Simulation summary

r2SCAN gives TiSn4C5 (P3m1) an orientationally averaged effective hole mass (harmonic average) of 0.443 m0 and a median optical transition energy of 4.788 eV.

LDA predicts that SrCaFeH6 (F-43m) (remark: doubtful) has an orientationally averaged effective hole mass (harmonic average) of 8.927 m0.

PBEsol gives K2AgF3 (P-3m1) (remark: doubtful) an orientationally averaged effective hole mass (harmonic average) of 8.273 m0.

rev-vdW-DF2 gives β-TeO2 (Pbca) (+1.6% uniaxial strain along [001]) (remark: doubtful) an orientationally averaged effective hole mass (harmonic average) of 0.872 m0.